Calculated properties

When BaUPO2 (space group Cmcm) is calculated with r2SCAN, the Vzz(Ba) is 2.23 ×10²¹ V/m², the Ba-site field-gradient asymmetry parameter is 0.84, the Ba quadrupolar coupling magnitude is 12.7 MHz, the position of the highest-frequency peak in the barium NQR spectrum is 7.09 MHz, the Vzz(P) is -1.63 ×10²¹ V/m² and the P-site field-gradient asymmetry parameter is 0.14.

When Pt3Cu4 (space group R-3) is calculated with r2SCAN, the unscreened Drude plasma frequency ħω_p is 4.88 eV, the minimum unscreened plasma energy over polarizations is 4.82 eV, the quasi-static Q_LSPR (−ε1/ε2) at 633 nm is 0.59, the solar absorptivity of the opaque material is 34 %, the light transmittance τv of a 10 nm layer is 24 % and the hyperbolic window width is 0.00 eV.

We ran r2SCAN shifted to the HSE06 gap on LBO (LiB3O5) (space group Pna21) and found that its refractive index na at 589 nm is 1.58, its b-axis refractive index at 589 nm is 1.62 and its real part of the refractive index for E ∥ c at 589 nm is 1.60. Experimentally, LiB3O5 (Pna21) has a refractive index of 1.6053 (single crystal, at 1079 nm, biaxial crystal) and a refractive index of 1.6 (single crystal).

We ran r2SCAN+rVV10 on C13H15NO4S (space group P21, #4) and found that its hole mass along the b-axis is 7.0 m_e and its a-axis hole effective mass is 15 m_e.

We ran r2SCAN on Ca5AuPb4 (space group P4/mmm, #123) and found that its computed band-gap energy is 0.00 eV.

When Bi2MgZrO6 (space group R3, #146) is calculated with HSE06, the computed Eg^dir is 4.34 eV, the computed electronic band gap Eg with SOC included is 3.81 eV and the computed SOC-corrected minimum direct gap is 3.87 eV.

When TaNbGaB (space group P-3m1, #164) is calculated with r2SCAN, the interband ε2 at 3 eV is 18 and the interband ε2 at 5 eV is 12.

When AgRhS2 (space group R-3m, #166) is calculated with r2SCAN, the electron density-of-states effective mass is 1.1 m_e, the effective conduction band density of states (300 K) is 2.8e+19 cm^-3, the energy separation to the next conduction band is 1.91 eV, the hole mass is 1.3 m_e, the valence-band density-of-states effective mass is 5.7 m_e and the effective DOS Nv (T = 300 K) is 3.4e+20 cm^-3.

We ran r2SCAN on Pd3ZnIn2 (space group P4/mmm, #123) and found that its ⟨q_Bader⟩(Pd) is -0.57 e, its ⟨q_Bader⟩(Zn) is 0.46 e and its ⟨q_Bader⟩(In) is 0.63 e.

We ran HSE06 on Na3PdCr2Se6 (space group C2/m, #12) and found that its computed band-gap energy is 0.71 eV.

We ran r2SCAN on MnRh2Ga3 (space group P4/mmm, #123) and found that its orbital-resolved DOS at EF for Mn 3d (eV⁻¹ per Mn atom) is 0.45, its orbital-resolved DOS at EF for Rh 4d (eV⁻¹ per Rh atom) is 0.25, its orbital-resolved DOS at EF for Ga 4s (eV⁻¹ per Ga atom) is 0.061 and its orbital-resolved DOS at EF for Ga 4p (eV⁻¹ per Ga atom) is 0.15.

When y-yttrium disilicate is calculated with r2SCAN, the incompressibility is 116 GPa. In experiments on Y2Si2O7 (γ, P21/c), the bulk modulus is 112 GPa (ceramic).

We ran r2SCAN shifted to the HSE06 gap + spin-orbit coupling on AgBiP2O7 (space group P21/c, #14) and found that its b-axis refractive index at 589 nm is 1.88, its refractive index at 55° from [001] at a wavelength of 589 nm is 1.88 and its refractive index at 589 nm in a direction 33° from the a axis is 1.90.

We ran r2SCAN on ScWMn (space group Imma, #74) and found that its Fermi-level DOS including spin-orbit effects is 0.81 per eV per atom and its cohesive energy Ec including the spin-orbit interaction is 4.89 eV per atom.

We ran r2SCAN on Ca5Pt2Au (space group I4/mcm, #140) and found that its DOS at EF is 0.58 per eV per atom.

When CaBr2·H2O (space group Pnma) is calculated with r2SCAN+rVV10, the effective electron mass in the b direction is 0.43 m_e, the electron effective mass me* along the c direction is 0.97 m_e and the electron mass parallel to the a-axis is 1.1 m_e.